{"formula": "ZrCu2Ga", "sg": "Fm-3m", "case": "-1.5% uniaxial strain along [111]", "xc": "SevenNet-0 (machine-learned potential)", "mean atomic volume [Å3/atom]": 15.3}